Simulation summary

Crystal & Space group & Theory & Result \\
\hline
CoSnF$_{6}$·6H$_{2}$O & No. 2 & r2SCAN+U+rVV10 & mean net atomic charge of Co from Bader analysis 1.51 e; mean net atomic charge of Sn from Bader analysis 2.84 e; mean net atomic charge of O from Bader analysis -1.25 e; mean net atomic charge of H from Bader analysis 0.64 e; mean net atomic charge of F from Bader analysis -0.76 e \\
Rb$_{3}$LiNp$_{3}$S$_{8}$ & No. 166 & r2SCAN+rVV10 & energy separation to the next valence band of the same spin 0.02 eV \\
C18H12N2O4Zn & P-1 & r2SCAN+rVV10 & effective hole mass for density of states calculations 11 m₀; valence-band effective DOS at 300 K 8.6e+20 cm^-3; energy separation between the two highest valence bands 0.00 eV \\
Sr$_{4}$In$_{5}$Sn$_{6}$ & No. 36 & r2SCAN meta-GGA & shortest Sn–Sn bond length 2.89 Å; closest In–Sn contact distance 2.92 Å; closest Sr–Sn contact distance 3.33 Å \\
Ba$_{3}$LuRuIrO$_{9}$ & No. 186 & r2SCAN meta-GGA & magnetic moment 0.00 Bohr magnetons per atom \\
Cs$_{4}$FeSe$_{4}$ & No. 137 & r2SCAN+rVV10 & Cs 5p PDOS per atom integrated over occupied states 6.0; barycentre of the filled part of the Cs 5p band referenced to the valence band edge E$_{v}$ -8.42 eV; Fe 3d PDOS per atom integrated over occupied states 6.4; barycentre of the filled part of the Fe 3d band referenced to the valence band edge E$_{v}$ -3.60 eV; Se 4p PDOS per atom integrated over occupied states 5.0; barycentre of the filled part of the Se 4p band referenced to the valence band edge E$_{v}$ -1.42 eV \\
half-Heusler HfCoBi & - & r2SCAN meta-GGA & atomic volume 19.4 A^3/atom \\
Ce2InBr8 & C2/m & HSE06 hybrid DFT & highest Ce on-site moment magnitude within atom-centered spheres 1.00 μ_B; highest In on-site moment magnitude within atom-centered spheres 0.29 μ_B \\